First-principles data

r²SCAN predicts that the (010) surface of NbNi3 (Pmmn) (ending in NbNi over 2 Ni) has a work function Φ of 3.68 eV. r²SCAN gives the (10-11) surface plane of Ba3Al5 (P6_3/mmc) (terminated by a half-occupied layer of Ba over Ba and Al) a work function Φ of 2.32 eV.